First-principles data

[DFT-PBEsol] Zr6IrCu5 (Cmmm, No. 65), (010)-oriented surface, 13.6 Å thin film: density of states within about 0.2 eV of the Fermi level = 0.979 states/eV per atom